Q: What does r2SCAN give for Ca2MgNi4Al3 in P-4m2, No. 115 (uniaxial strain ∥ [001]: +1.6%, transverse dimensions constant)?
A: The nearest-neighbor distance averaged over all atoms is 2.568 Å, the shortest Ni–X distance (X in the first shell) is 2.383 Å and the longest Ni bond length in the first coordination shell is 2.519 Å.